First-principles data

RuAgO4(0 1 0) (space group P-1), film thickness 9.6 Å / PBEsol+DMFT / largest long-lived d-shell local moment in the paramagnetic state: 0.333 μ_B / highest instantaneous on-site magnetic moment of the d electrons: 1.654 μ_B
CoPdZn6 (space group P4/mmm), point defect Pt_Pd, sublattice concentration 1/4 / PBEsol+DMFT / largest long-lived d-shell local moment in the paramagnetic state: 0.354 μ_B / highest instantaneous on-site magnetic moment of the d electrons: 1.326 μ_B
Mn5Si (space group P-62m) / PBEsol+DMFT / largest long-lived d-shell local moment in the paramagnetic state: 0.550 μ_B / highest instantaneous on-site magnetic moment of the d electrons: 2.086 μ_B / quasiparticle mass enhancement 1/Z: 1.621
BaMn2Bi2 (space group I4/mmm), (100) surface, 4.5 Å film / PBEsol+DMFT (remark: not the ground state) / largest long-lived d-shell local moment in the paramagnetic state: 3.759 μ_B / highest instantaneous on-site magnetic moment of the d electrons: 3.853 μ_B